Calculated properties

crystal; symmetry; case; functional; result
GeBr2; P-3m1, No. 164; -; AFQMC; cohesive energy per atom 2.821 eV/atom
Cd4Zn2Se3STe2; C2, No. 5; -; MACE-MPA-0 (machine-learned potential); volume per atom 29.3 Å^3/atom
AlBNAs; R3m, No. 160; -1% (11-20) biaxial strain; revM11; calculated electronic band gap 5.50 eV
ZrCoZn; Imma, No. 74; -; PBEsol+U; density of states N(E) averaged over approximately EF ± 0.2 eV 1.097 states/eV per atom